{"compound": "NaMgAs", "space_group": "P4/nmm, #129", "system": "external pressure of 1 GPa", "method": "DFT-PBEsol", "wavenumber of the lowest-lying optical phonon at the Brillouin zone centre (negative if imaginary) [cm⁻¹]": 93.63}
{"compound": "Al2Cu", "space_group": "P-3m1, #164", "method": "EAM (force field)", "remark": "doubtful: it relaxed to a cell whose proportions differ from the given one's by over 8%", "wavenumber of the lowest-lying optical phonon at the Brillouin zone centre (negative if imaginary) [cm⁻¹]": 104.0}
{"compound": "Ge3Si7", "space_group": "R3m, #160", "method": "GFN1-xTB (tight binding)", "wavenumber of the lowest-lying optical phonon at the Brillouin zone centre (negative if imaginary) [cm⁻¹]": 49.69}
{"compound": "In2GaAs3", "space_group": "Imm2, #44", "system": "strained +2.25% in shear between [001] and [100]", "method": "DFT-PBE", "wavenumber of the lowest-lying optical phonon at the Brillouin zone centre (negative if imaginary) [cm⁻¹]": 51.85}
{"compound": "Zn4Se3Te", "space_group": "P3m1, #156", "method": "SevenNet-0+D3(BJ) (machine-learned potential)", "wavenumber of the lowest-lying optical phonon at the Brillouin zone centre (negative if imaginary) [cm⁻¹]": 33.96}
{"compound": "MgZnO2", "space_group": "P3m1", "system": "+0.5% biaxial strain in the (0001) plane", "method": "rigid-ion Morse (force field)", "wavenumber of the lowest-lying optical phonon at the Brillouin zone centre (negative if imaginary) [cm⁻¹]": 140.1}
{"compound": "BaNaAgSnSe4", "space_group": "C2, #5", "system": "external pressure of 2 GPa", "method": "DFT-PBE", "wavenumber of the lowest-lying optical phonon at the Brillouin zone centre (negative if imaginary) [cm⁻¹]": 29.33}
{"compound": "Ge3Si3N8", "space_group": "R3, #146", "method": "PET-OMat-S+D3(BJ) (machine-learned potential)", "wavenumber of the lowest-lying optical phonon at the Brillouin zone centre (negative if imaginary) [cm⁻¹]": 167.4}